DFT results

Mn3Rh12Ir in P4/mmm | DFT (r2SCAN) | Bader volume averaged over Mn sites 9.9 Å3 | Bader volume averaged over Rh sites 14.6 Å3 | Bader volume averaged over Ir sites 15.1 Å3
La4SbAsS2 in P2/m | r²SCAN+rVV10 | plasma energy ħω_p 3.49 eV | RMS Fermi velocity 5.80 ×10⁵ m/s | product of electrical resistivity ρ and carrier mean free path λ 24.3 ×10⁻¹⁶ Ω m² | lowest Drude plasma frequency 3.29 eV | maximum plasma frequency 3.75 eV | ρλ along the most favorable axis 21.1 ×10⁻¹⁶ Ω m²